{"formula": "SrCaPCl", "sg": "P3m1", "xc": "PBEsol", "elastic tensor component C33 [GPa]": 65.78, "elastic tensor component C44 [GPa]": 4.80, "Poisson's ratio (Hill)": 0.359, "longitudinal acoustic velocity (polycrystalline average) [km/s]": 4.449, "aggregate shear-wave velocity VS [km/s]": 2.084, "elastic Debye temperature θD [K]": 224.1}
{"formula": "ZrWGeS6", "sg": "P3m1", "xc": "rVV10", "elastic tensor component C33 [GPa]": 47.18, "elastic tensor component C44 [GPa]": 12.67, "Poisson's ratio (Hill)": 0.242}
{"formula": "Al4P3Bi", "sg": "R3m", "xc": "PBEsol", "elastic tensor component C33 [GPa]": 135.0, "elastic tensor component C44 [GPa]": 26.25, "Poisson's ratio (Hill)": 0.317, "longitudinal acoustic velocity (polycrystalline average) [km/s]": 5.411, "aggregate shear-wave velocity VS [km/s]": 2.803, "elastic Debye temperature θD [K]": 329.7}
{"formula": "MgCuInSn", "sg": "P3m1", "xc": "PBEsol", "elastic tensor component C33 [GPa]": 123.2, "elastic tensor component C44 [GPa]": 31.63, "polarization-averaged intraband plasma energy [eV]": 5.686, "ωp (basal plane) [eV]": 5.772, "intraband plasma energy for polarisation parallel to the c axis [eV]": 5.510, "ρ0λ averaged over transport directions [10⁻¹⁶ Ω m²]": 15.30}